Fe5Co6Si (Immm) by DFT (r2SCAN) -> logarithmic derivative of the magnetic moment with respect to volume 0.40, modulus of hydrostatic compression 202 GPa
Sr2CoIr (R3m, No. 160) by r²SCAN+rVV10 -> logarithmic derivative of the magnetic moment with respect to volume 0.49, modulus of hydrostatic compression 31.7 GPa
Ca2FeSi2 (C2/m) by DFT (r2SCAN) -> logarithmic derivative of the magnetic moment with respect to volume 0.47, modulus of hydrostatic compression 59.2 GPa
Ni9Al2As (P4/mmm, No. 123) by DFT (r2SCAN) -> logarithmic derivative of the magnetic moment with respect to volume 2.13, modulus of hydrostatic compression 203 GPa
Sc8Al2Sn (C2/m, No. 12) by DFT (r2SCAN) -> logarithmic derivative of the magnetic moment with respect to volume 0.12, modulus of hydrostatic compression 68.1 GPa
NdScSb (I4/mmm, No. 139) by r²SCAN+rVV10 (remark: 4f moments left out) -> logarithmic derivative of the magnetic moment with respect to volume 0.82, modulus of hydrostatic compression 71.1 GPa
MnRu2 (C2/m, No. 12) by DFT (r2SCAN) -> logarithmic derivative of the magnetic moment with respect to volume 1.26, modulus of hydrostatic compression 207 GPa
MnFeSi2 (P4/mmm, No. 123) by DFT (r2SCAN) -> logarithmic derivative of the magnetic moment with respect to volume 4.32, modulus of hydrostatic compression 250 GPa
Hf3Co2Ni (Cmmm, No. 65) by DFT (r2SCAN) -> logarithmic derivative of the magnetic moment with respect to volume 1.55, modulus of hydrostatic compression 152 GPa
SrFeGe (P4/nmm) by DFT (r2SCAN) -> logarithmic derivative of the magnetic moment with respect to volume 0.27, modulus of hydrostatic compression 46.8 GPa
La4GaGe3 (Pmm2, No. 25) by DFT (r2SCAN) -> logarithmic derivative of the magnetic moment with respect to volume -0.05, modulus of hydrostatic compression 63.8 GPa
MgMn6GaGe5 (Cm) by DFT (r2SCAN) -> logarithmic derivative of the magnetic moment with respect to volume 1.36, modulus of hydrostatic compression 73.7 GPa
TiFeGe2 (Pbam, No. 55) by DFT (r2SCAN) -> logarithmic derivative of the magnetic moment with respect to volume 1.57, modulus of hydrostatic compression 132 GPa
FeNi4Ga (C2/m, No. 12) by DFT (r2SCAN) -> logarithmic derivative of the magnetic moment with respect to volume 0.95, modulus of hydrostatic compression 193 GPa
Mn2WSe4 (P1) by DFT (r2SCAN) -> logarithmic derivative of the magnetic moment with respect to volume 0.69, modulus of hydrostatic compression 34.1 GPa
V4Ni2N (Fd-3m) by DFT (r2SCAN) -> logarithmic derivative of the magnetic moment with respect to volume 9.45, modulus of hydrostatic compression 231 GPa